According to HSEsol+SOC, cubic RhMoTaTi(110) surface [F-43m] (4.4 Å slab) has a work function Φ of 4.45 eV.

At the HSE12s+SOC level, TiNi2Sn [Fm-3m] shows a DOS near E_F (about ±0.2 eV) of 0.381 states/eV per atom and a mean Fermi velocity ⟨v_F⟩ of 4.909 10⁵ m/s.

At the vdW-DF3-opt1 level, a neutral Si-site vacancy (site 2 of 2) in a sheet of SiAs2 (48-atom supercell) shows an EA of 5.03 eV.

At the r²SCAN+D3(BJ) level, trigonal Sn2Ta2S7Se [P3m1] shows a cell parameter a of 3.530 Å and a cell parameter along the c axis of 23.92 Å.

According to r²SCAN, the (100) surface of Zr2Ni2Sn [P42/mnm] (10.5 Å film) has a work function Φ of 3.59 eV.

According to MACE-MPA-0 (machine-learned potential), a neutral B interstitial in rhombohedral BiCr4Se8 [R-3m] (26-atom supercell, referenced to the pure elements) has a defect formation enthalpy ΔH_f of 1.21 eV.

According to OFR2, tetragonal InIr2Nb2 [P4/mbm] (remark: doubtful: it includes the strain energy of another functional's geometry) has a formation energy of -0.44 eV atom⁻¹.

According to r²SCAN, a Zr-for-Ti substitution in cubic AlWTi2 [Fm-3m] (substituted fraction x = 1/16) has a DOS near E_F (about ±0.4 eV) of 0.617 states/eV per atom.